First-principles data

[r2SCAN] inverse perovskite NNd3Sn(100) surface: ΔE_ads of undissociated NH3 at the r²SCAN level = -0.73 eV
[r2SCAN] trigonal P2TeY3(10-12) surface (space group P-3m1): ΔE_ads of undissociated NH3 at the r²SCAN level = -1.06 eV
[r2SCAN] tetragonal N3Sc2Zr(001) surface (space group I4/mmm): ΔE_ads of undissociated NH3 at the r²SCAN level = -0.64 eV
[r2SCAN] NbSn (space group P213), (110) surface: ΔE_ads of undissociated NH3 at the r²SCAN level = -1.04 eV
[r2SCAN] tetragonal Li2Sn5Sr3(110) surface (space group P4/mbm): ΔE_ads of undissociated NH3 at the r²SCAN level = -0.79 eV
[r2SCAN] monoclinic MgSn3Sr3(20-1) surface (space group C2/m): ΔE_ads of undissociated NH3 at the r²SCAN level = -0.79 eV
[r2SCAN] orthorhombic CaCo2Ga3(100) surface (space group Cmcm): ΔE_ads of undissociated NH3 at the r²SCAN level = -0.84 eV
[r2SCAN] monoclinic BiHf2(001) surface (space group C2/m): ΔE_ads of undissociated NH3 at the r²SCAN level = -1.11 eV